Simulation summary

formula & space group & system & method & remark & result \\
\hline
SmTe2 (samarium ditelluride) & P4/nmm & (100) surface plane, outermost layer SmTe2, subsurface SmTe2 & r²SCAN+rVV10 & - & outer atoms move out from slab middle (Sm) -0.39 Å \\
bixbyite scandia & - & Mg on the Sc site adjacent to a missing O atom & PBE0 & at or just beyond a band edge in HSE06 & transition level above valence band (-1/-2) 6.12 eV; transition level below conduction band (-1/-2) 0.33 eV \\